Simulation summary

We ran r2SCAN+rVV10 on a MoS2 monolayer on a polar single-layer α-In2Se3 substrate (√7×√7 on 2×2 cells, rotated by 19°, the polar layer strained to fit, the polar layer's dipole away from MoS2, which lies on its sixfold side) (remark: not checked against measurements) and found that its energy of the highest MoS2 valence state with respect to the vacuum underneath the polar layer is -4.967 eV, its conduction band edge difference (MoS2 minus polar layer) is 1.317 eV and its E_CBM(MoS2) − E_vac(below the polar layer) is -3.200 eV.